Calculated properties

r²SCAN predicts that Ag2AlO(BO3) [P21] has a mass density of 4.93 g/cm3, an E_hull (compound itself excluded from the hull) of 91 meV atom⁻¹ and a cohesive energy of 5.20 eV/atom.

r2SCAN+rVV10 predicts that Pb2TiO6 [P2/c] has a mass density of 8.35 g/cm3, an E_hull (compound itself excluded from the hull) of 48 meV atom⁻¹ and a cohesive energy of 4.90 eV/atom.

r2SCAN+rVV10 gives titanyl nitrate (TiO(NO3)2) [I-4] a mass density of 2.39 g/cm3, an E_hull (compound itself excluded from the hull) of 57 meV atom⁻¹ and a cohesive energy of 4.58 eV/atom.

r²SCAN predicts that Au2CsRb [Fm-3m] has a mass density of 6.89 g/cm3, an E_hull (compound itself excluded from the hull) of 19 meV atom⁻¹ and a cohesive energy of 2.39 eV/atom.